With DFT (r2SCAN), we obtain for an N dangling bond (backed by two Si) near the interface of nitrided SiO2 on Si0.75Ge0.25(110) strained to Si (0.3 Å into the amorphous SiO2 from interface 2, total charge +1, reaction: N-H → bare N + H in a nearby bond) (remark: one path at one site in one model; the atom ends bonded to another, not bare; the bonds that change differ from those named; a carrier stays in the bands, so the reacting atoms have another charge; not checked against measurements) an E_TS − E_FS of 2.33 eV and a reaction energy (negative = exothermic) of 0.71 eV. Calculations on a free-standing (111) film of 5 cation layers cut from polar orthorhombic (Pca21) HfO2 (polar axis c, with 2 H2O taken up on each face per 45 Å² cell) with r²SCAN+rVV10 (remark: the same calculation in HSE06 missed its lab check; sensitive to the arrangement of H; the k-mesh can miss a band edge) yield a bulk-referenced ionization potential of the positively polarized surface of 6.42 eV and an ionisation energy from the bulk band edge (polarisation's negative face) of 8.06 eV. Calculations on the reaction Si-Si + HF → Si-F + H-Si of one molecule with one Si-Si bond in silicon-rich hydrogenated amorphous silicon nitride (SiN:H) with 13% H (modelled as Si52N56H16) (at one 2.33 Å bond picked as typical, with the attacked Si bonded to 3 N and 1 Si, and the leaving Si to 2 N and 2 Si at angles of 102°, 111° and 134° to the bond) with transition-state theory on r²SCAN+rVV10 (remark: not checked against measurements; the glass is a bond-switching model; other bonds change too; no tunnelling or back reaction) yield a log10 of the pre-exponential factor in s⁻¹ at 900 °C, including the zero-point contribution of 13.0. With r²SCAN+rVV10, we obtain for the clean RuO₂(110) surface with an adsorbed Ta_2 cluster (most stable isomer identified, with any surface reaction) (remark: this method missed its lab check; it reacts with the surface, and a lower structure may well be missing; the slab's magnetism may be an artefact) a cluster binding energy per atom vs. separated adatoms on the surface (positive = bound) of -0.34 eV, an energy per atom relative to the bulk metal of -3.31 eV and an average binding energy per atom of the supported cluster, free-atom reference (positive = bound) of 11.62 eV.